DFT results

| Crystal | Case | Method | Remark | Initial-state oxygen 1s core-electron binding energy minus its mean value in the film without defects [eV] | Defect-induced initial-state shift in the O 1s binding energy of the same atom [eV] |
|---|---|---|---|---|---|
| amorphous In-Ga oxide (In:Ga = 3:1) | O atom (bonded to 3 In; 3.43 Å from the defect) at interstitial H (charge +1; as a hydroxyl; nearest metals In at 2.7 Å, In at 2.7 Å, In at 2.8 Å, In at 2.9 Å and In at 3.0 Å) | r²SCAN | not checked against measurements; a learned potential made the glass; includes a lasting rearrangement of the glass; without the cell's charged background, about 0.2 eV higher per unit of positive charge; with the core hole its sign may differ | -0.09 | 0.02 |
| amorphous InZnO_x (In/Zn = 1/2) | O atom (bonded to 4 Zn; to 5 Zn without the defect; 2.51 Å from the defect) at an O vacancy with one H 2.9 Å away (charge -1; as H on metal; the missing O was bonded to 4 Zn; the metals nearest to the vacant site are Zn at 1.5 Å, Zn at 1.6 Å, Zn at 1.8 Å, Zn at 2.3 Å and Zn at 3.2 Å) | r²SCAN | not checked against measurements; a learned potential made the glass; it may ionize in a larger cell; metals trap two of the electrons, and in HSE06 such forms are almost never as stable as charge +1; without the cell's charged background, about 0.2 eV higher per unit of positive charge; with the core hole its sign may differ | -0.07 | -0.06 |
| amorphous InZnO_x (In/Zn = 1/1) | O atom (bonded to 1 In and 3 Zn; 1.83 Å from the defect) at interstitial H (charge +1; as a hydroxyl; nearest metals Zn at 2.5 Å, Zn at 2.6 Å, Zn at 2.6 Å, In at 2.6 Å and In at 2.8 Å) | r²SCAN | not checked against measurements; a learned potential made the glass; without the cell's charged background, about 0.2 eV higher per unit of positive charge; with the core hole its sign may differ | -0.19 | 0.11 |
| Ga2O3 in the amorphous state | O atom (bonded to 3 Ga; 3.05 Å from the defect) at interstitial H (charge -1; as H on metal; nearest metals Ga at 1.5 Å, Ga at 2.6 Å, Ga at 3.4 Å, Ga at 3.4 Å and Ga at 3.5 Å) | r²SCAN | not checked against measurements; a learned potential made the glass; usually not the lowest form at this charge; without the cell's charged background, about 0.2 eV higher per unit of positive charge; with the core hole its sign may differ | -0.48 | 0.25 |
| amorphous oxide with a metal composition of In:Ga:Zn = 3:1:1 | O atom (neighbours Ga at 1.88 Å (which has 3 O), In at 2.07 Å (5 O), In at 2.10 Å (6 O); 2.94 Å from the defect) at an O vacancy (charge 0; the missing O was bonded to 2 In, 1 Ga and 1 Zn; nearest metals Ga at 1.4 Å, In at 2.0 Å, In at 2.2 Å, Zn at 2.6 Å and Ga at 3.2 Å) | r²SCAN | not checked against measurements; a learned potential made the glass; it may ionize in a larger cell; with the core hole its sign may differ | -0.28 | -0.36 |
| amorphous InZnO_x (In/Zn = 5/1) | O atom (bonded to 2 In and 2 Zn; 3.31 Å from the defect) at an O vacancy holding one H (charge -1; as H on metal; the missing O was bonded to 4 In; nearest metals In at 1.9 Å, In at 2.0 Å, In at 2.3 Å, In at 2.9 Å and Zn at 3.7 Å) | r²SCAN | not checked against measurements; a learned potential made the glass; it may ionize in a larger cell; metals trap two of the electrons, and in HSE06 such forms are almost never as stable as charge +1; without the cell's charged background, about 0.2 eV higher per unit of positive charge; with the core hole its sign may differ | 0.37 | -0.01 |
| amorphous GaZnO_x (Ga/Zn = 1/1) | O atom (bonded to 2 Ga and 1 Zn; 2.53 Å from the defect) at an O vacancy holding one H (charge -1; as H on metal; the missing O was bonded to 1 Ga and 3 Zn; nearest metals Zn at 1.7 Å, Ga at 1.7 Å, Zn at 1.8 Å, Zn at 2.1 Å and Zn at 3.7 Å) | r²SCAN | not checked against measurements; a learned potential made the glass; it may ionize in a larger cell; metals trap two of the electrons; without the cell's charged background, about 0.2 eV higher per unit of positive charge; with the core hole its sign may differ | -0.55 | 0.18 |
| amorphous oxide with a metal composition of In:Ga:Zn = 2:3:1 | O atom (bonded to 2 In and 2 Zn; 3.72 Å from the defect) at an O vacancy (charge 0; the missing O was bonded to 1 In and 2 Ga; nearest metals In at 1.6 Å, Ga at 1.8 Å, Ga at 2.1 Å, In at 2.9 Å and In at 3.6 Å) | r²SCAN | not checked against measurements; a learned potential made the glass; with the core hole its sign may differ | -0.10 | -0.04 |
| amorphous oxide with a metal composition of In:Ga:Zn = 10:1:1 | O atom (bonded to 3 In; 3.62 Å from the defect) at interstitial H (charge -1; as a hydroxyl; nearest metals In at 2.5 Å, In at 2.7 Å, In at 2.8 Å, Ga at 2.8 Å and Ga at 2.9 Å) | r²SCAN | not checked against measurements; a learned potential made the glass; it may ionize in a larger cell; metals trap two of the electrons, and in HSE06 such forms are almost never as stable as charge +1; without the cell's charged background, about 0.2 eV higher per unit of positive charge; with the core hole its sign may differ | -0.63 | 0.35 |
| amorphous InGaO_x (In/Ga = 1/2) | O atom (bonded to 1 In and 2 Ga; 3.93 Å from the defect) at an O vacancy holding one H (charge -1; as H on metal; the missing O was bonded to 2 In and 1 Ga; nearest metals In at 1.9 Å, In at 1.9 Å, Ga at 1.9 Å, In at 3.3 Å and Ga at 3.5 Å) | r²SCAN | not checked against measurements; a learned potential made the glass; metals trap two of the electrons, and in HSE06 such forms are almost never as stable as charge +1; without the cell's charged background, about 0.2 eV higher per unit of positive charge; with the core hole its sign may differ | -0.22 | -0.17 |
| amorphous GaZnO_x (Ga/Zn = 5/1) | O atom (bonded to 2 Ga and 1 Zn; 2.70 Å from the defect) at interstitial H (charge -1; as a hydroxyl; nearest metals Zn at 2.5 Å, Ga at 2.5 Å, Ga at 2.6 Å, Ga at 2.6 Å and Ga at 2.8 Å) | r²SCAN | not checked against measurements; a learned potential made the glass; metals trap two of the electrons; without the cell's charged background, about 0.2 eV higher per unit of positive charge; with the core hole its sign may differ | -0.21 | -0.26 |
| amorphous GaZnO_x (Ga/Zn = 1/2) | O atom (bonded to 1 Ga and 2 Zn; 3.11 Å from the defect) at an O vacancy (charge 0; the missing O was bonded to 1 Ga and 2 Zn; nearest metals Zn at 1.6 Å, Zn at 1.6 Å, Ga at 1.6 Å, Zn at 3.3 Å and Zn at 3.4 Å) | r²SCAN | not checked against measurements; a learned potential made the glass; with the core hole its sign may differ | -0.63 | -0.02 |
| amorphous InZnO_x (In/Zn = 2/1) | O atom (bonded to 3 In and 1 Zn; 2.65 Å from the defect) at two interstitial H from a split H2 (charge 0; as one H on metal and a hydroxyl; the metals nearest to either H are Zn at 1.6 Å, Zn at 2.4 Å, In at 2.5 Å, Zn at 2.6 Å and In at 2.7 Å) | r²SCAN | not checked against measurements; a learned potential made the glass; with the core hole its sign may differ | 0.01 | -0.23 |
| amorphous oxide with a metal composition of In:Ga:Zn = 5:1:6 | O atom (bonded to 2 In and 2 Zn; 3.29 Å from the defect) at an O vacancy with one H 3.3 Å away (charge -1; as H on metal; the missing O was bonded to 2 In and 2 Zn; the metals nearest to the vacant site are In at 1.6 Å, Zn at 1.8 Å, Zn at 2.0 Å, Zn at 2.3 Å and Zn at 3.6 Å) | r²SCAN | not checked against measurements; a learned potential made the glass; it may ionize in a larger cell; metals trap two of the electrons, and in HSE06 such forms are almost never as stable as charge +1; without the cell's charged background, about 0.2 eV higher per unit of positive charge; with the core hole its sign may differ | -0.31 | 0.05 |
| amorphous In-Ga-Zn oxide (In:Ga:Zn = 3:1:2) | O atom (neighbours Zn at 1.98 Å (which has 4 O), Ga at 2.01 Å (5 O), In at 2.14 Å (5 O), In at 2.37 Å (4 O); 2.31 Å from the defect) at an O vacancy with one H 4.0 Å away (charge -1; as H on metal; the missing O was bonded to 2 In and 2 Zn; the metals nearest to the vacant site are In at 1.3 Å, In at 1.7 Å, In at 2.8 Å, Zn at 3.8 Å and Ga at 3.8 Å) | r²SCAN | not checked against measurements; a learned potential made the glass; metals trap two of the electrons, and in HSE06 such forms are almost never as stable as charge +1; without the cell's charged background, about 0.2 eV higher per unit of positive charge; with the core hole its sign may differ | -0.65 | -0.63 |
| amorphous oxide with a metal composition of In:Ga:Zn = 3:2:1 | O atom (bonded to 1 In, 1 Ga and 1 Zn; 2.78 Å from the defect) at an O vacancy (charge +2; the missing O was bonded to 1 Ga and 3 Zn; nearest metals Zn at 2.4 Å, Zn at 2.5 Å, Zn at 2.6 Å, Ga at 2.7 Å and In at 3.1 Å) | r²SCAN | not checked against measurements; a learned potential made the glass; without the cell's charged background, about 0.2 eV higher per unit of positive charge; with the core hole its sign may differ | -0.06 | 0.04 |
| amorphous In-Ga-Zn oxide (In:Ga:Zn = 2:1:3) | O atom (bonded to 1 In, 1 Ga and 1 Zn; 2.98 Å from the defect) (the higher in shift of 2 such) at an O vacancy (charge 0; the missing O was bonded to 3 In and 1 Zn; nearest metals Zn at 1.9 Å, In at 1.9 Å, In at 2.1 Å, In at 2.3 Å and Ga at 3.3 Å) | r²SCAN | not checked against measurements; a learned potential made the glass; with the core hole its sign may differ | 0.05 | -0.02 |
| amorphous Ga-Zn oxide (Ga:Zn = 1:5) | O atom (bonded to 1 Ga and 2 Zn; 3.11 Å from the defect) at interstitial H (charge -1; as a hydroxyl; nearest metals Ga at 2.3 Å, Zn at 2.6 Å, Zn at 2.7 Å, Ga at 2.7 Å and Ga at 3.4 Å) | r²SCAN | not checked against measurements; a learned potential made the glass; metals trap two of the electrons, and in HSE06 such forms are almost never as stable as charge +1; without the cell's charged background, about 0.2 eV higher per unit of positive charge; with the core hole its sign may differ | -0.06 | 0.16 |
| amorphous InGaO_x (In/Ga = 2/1) | O atom (bonded to 3 Ga; 2.74 Å from the defect) at an O vacancy holding one H (charge -1; as H on metal; the missing O was bonded to 2 In and 2 Ga; nearest metals In at 1.9 Å, Ga at 1.9 Å, Ga at 2.1 Å, In at 2.6 Å and Ga at 3.5 Å) | r²SCAN | not checked against measurements; a learned potential made the glass; metals trap two of the electrons, and in HSE06 such forms are almost never as stable as charge +1; without the cell's charged background, about 0.2 eV higher per unit of positive charge; with the core hole its sign may differ | 0.27 | -0.15 |
| In2O3 in the amorphous state | O atom (bonded to 3 In; 2.85 Å from the defect) at an O vacancy holding one H (charge +1; as H on metal; the missing O was bonded to 4 In; nearest metals In at 1.9 Å, In at 2.2 Å, In at 2.2 Å, In at 2.7 Å and In at 3.4 Å) | r²SCAN | not checked against measurements; a learned potential made the glass; without the cell's charged background, about 0.2 eV higher per unit of positive charge; with the core hole its sign may differ | -0.26 | 0.17 |
| amorphous In-Ga-Zn oxide (In:Ga:Zn = 1:2:1) | O atom (bonded to 1 In, 2 Ga and 1 Zn; 2.92 Å from the defect) at an O vacancy holding two H (charge +2; as one H on metal and a hydroxyl; the missing O was bonded to 1 In, 1 Ga and 1 Zn; nearest metals Zn at 1.9 Å, Ga at 2.1 Å, In at 2.9 Å, Ga at 3.3 Å and Ga at 3.3 Å) | r²SCAN | not checked against measurements; a learned potential made the glass; without the cell's charged background, about 0.2 eV higher per unit of positive charge; with the core hole its sign may differ | 0.18 | -0.10 |
| amorphous oxide with a metal composition of In:Ga:Zn = 1:4:1 | O atom (bonded to 1 In, 1 Ga and 1 Zn; 3.01 Å from the defect) at an O vacancy holding one H (charge -1; as H on metal; the missing O was bonded to 3 Ga and 1 Zn; nearest metals Ga at 1.5 Å, Ga at 1.8 Å, Zn at 2.2 Å, Ga at 2.4 Å and Zn at 3.4 Å) | r²SCAN | not checked against measurements; a learned potential made the glass; it may ionize in a larger cell; metals trap two of the electrons, and in HSE06 such forms are almost never as stable as charge +1; without the cell's charged background, about 0.2 eV higher per unit of positive charge; with the core hole its sign may differ | -0.31 | -0.38 |
| amorphous GaZnO_x (Ga/Zn = 2/1) | O atom (neighbours Ga at 1.84 Å (which has 4 O), Ga at 1.88 Å (4 O), Ga at 1.92 Å (5 O); 1.85 Å from the defect) at an O vacancy (charge +2; the missing O was bonded to 2 Ga and 1 Zn; nearest metals Ga at 1.9 Å, Ga at 2.2 Å, Zn at 2.5 Å, Ga at 3.4 Å and Ga at 3.5 Å) | r²SCAN | not checked against measurements; a learned potential made the glass; without the cell's charged background, about 0.2 eV higher per unit of positive charge; with the core hole its sign may differ | 1.13 | 1.15 |
| amorphous In-Ga-Zn oxide (In:Ga:Zn = 4:1:1) | O atom (bonded to 2 In and 1 Ga; 3.90 Å from the defect) at interstitial H (charge -1; as a hydroxyl; nearest metals In at 2.6 Å, In at 2.7 Å, In at 2.8 Å, Zn at 3.2 Å and In at 3.2 Å) | r²SCAN | not checked against measurements; a learned potential made the glass; it may ionize in a larger cell; metals trap two of the electrons, and in HSE06 such forms are almost never as stable as charge +1; without the cell's charged background, about 0.2 eV higher per unit of positive charge; with the core hole its sign may differ | -0.20 | -0.04 |